Simulation summary

1. clean AlN (10-10) facet, reaction NH3(g) → NH2* + H* (dissociative adsorption; NH2 goes to the Al atom and H to the N atom) at two top atoms that surface each other across a trough (bare Al and bare N), 1.23 nm² slab cell: r2SCAN+rVV10 length of the new N-Al bond in the product 1.85 Å, length of the new H-N bond in the product 1.04 Å